[r²SCAN] diamond-cubic Ge (Fd-3m, No. 227), Si–F defect pair (Si_Ge–F_i): binding energy (Si_Ge⁰ + F_i¹⁺ ⇌ (Si_Ge–F_i)¹⁺, energy cost of separating the pair) = 0.38 eV, binding energy (Si_Ge⁰ + F_i¹⁻ ⇌ (Si_Ge–F_i)¹⁻, energy cost of separating the pair) = 0.32 eV
[r²SCAN] intermetallic La2Pd3AuSn4 (P-4m2, No. 115), (100) facet, top layer LaPd2Sn2, then LaPdAuSn2 and, on the other side, top layer LaPdAuSn2, then LaPd2Sn2: γ_avg = 1.02 J/m2, tensile surface stress averaged over both faces and all in-plane directions = 2.0 N/m
[r2SCAN+rVV10 with HSE06 band edges] intermetallic La3Au3Bi4 (I-43d, No. 220), interstitial H (H_i), in the growth environment that most promotes this defect (remark: further charges may be stable): formation energy (E_F = E_g/2) = 1.39 eV
[r2SCAN with HSE06 band edges] ordered Ba0.5Ca0.5O (Pnma, No. 62), La on the Ca site (La_Ca) (remark: further charges may be stable): number of unpaired electrons (q = +1) = 0.00, number of unpaired electrons (q = 0) = 1
[r2SCAN with HSE06 band edges] Ag2PO3F (C2/c, No. 15), C on the O site (C_O), site (0.18, 0.34, 0.32), multiplicity 8, Wyckoff letter f: (1+/0) CTL above the VBM = 0.98 eV, (1+/0) CTL below the CBM = 1.69 eV, (0/1-) CTL above the VBM = 1.85 eV, (0/1-) CTL below the CBM = 0.82 eV, (1-/2-) CTL above the VBM = 2.58 eV, (1-/2-) CTL below the CBM = 0.09 eV
[r2SCAN with HSE06 band edges] HfO2 (Pca21), Ti on Hf's site (remark: further charges may be stable): (2+/0) CTL above the VBM = 0.74 eV, (2+/0) CTL below the CBM = 5.35 eV, (0/1-) CTL above the VBM = 3.94 eV, (0/1-) CTL below the CBM = 2.15 eV, (1-/2-) CTL above the VBM = 4.97 eV, (1-/2-) CTL below the CBM = 1.11 eV
[HSE06] V4OF11 (P1), (010) surface, ending in 2 F over V2F2, from the bulk band edges: conduction band minimum below the vacuum level = 5.6 eV
[HSE06] magnesium gallium oxide MgGa4O7 (C2/c, No. 15), O monovacancy (V_O), Wyckoff position 4e at (0, 0.45, 0.25) (remark: further charges may be stable): (2+/0) CTL above the VBM = 2.97 eV, (2+/0) CTL below the CBM = 1.53 eV
[r2SCAN with HSE06 band edges] sodium silicide NaSi (C2/c, No. 15), Si monovacancy (V_Si), 8f site at (0.06, 0.2, 0.69), most favorable growth conditions for the defect: formation energy (E_F = E_g/2) = 1.12 eV
[HSE06] brannerite-type ZnV2O6 (C2/m, No. 12), Li on the Zn site (Li_Zn): (3+/1-) CTL above the VBM = 1.34 eV, (3+/1-) CTL below the CBM = 2.65 eV
[r²SCAN] Eu2Co(SO4)2(TeO3)2 (P-1, No. 2), (010) facet, top layer 2 O, then O: half the trace of the surface stress tensor (tensile positive) = 0.4 N/m
[HSE06] zinc-blende ZnS (F-43m), Na on Zn's site next to a vacancy of Zn (remark: Na_Zn–v_Zn can rearrange into a lower defect): binding energy (Na_Zn¹⁻ + V_Zn⁰ ⇌ (Na_Zn–V_Zn)¹⁻, energy cost of separating the pair) = 0.93 eV, binding energy (Na_Zn¹⁻ + V_Zn²⁻ ⇌ (Na_Zn–V_Zn)³⁻, energy cost of separating the pair) = -0.92 eV